First-principles data

Mo$_2$SSe$_2$Te (P3m1), +1.6% biaxial strain in the (0001) plane, other dimensions held; MACE-MPA-0+D3(BJ) (machine-learned potential); lowest optical phonon frequency at Γ (imaginary shown as negative): 14.84 cm-1